{"formula": "ordered Hf₀.₅Zr₁.₅Pd", "sg": "P4mm", "case": "under an applied pressure of 2 GPa", "xc": "r2SCAN+SOC", "cell volume per atom [Å3/atom]": 19.5}
{"formula": "Y2ZnNi3", "sg": "R-3m", "xc": "TM", "cell volume per atom [Å3/atom]": 15.7}
{"formula": "cadmium germanium nitride", "sg": "I-42d", "xc": "BEEF-vdW", "cell volume per atom [Å3/atom]": 13.7}
{"formula": "CsVOBr2Cl2", "sg": "C2", "xc": "HSE06", "cell volume per atom [Å3/atom]": 33.0}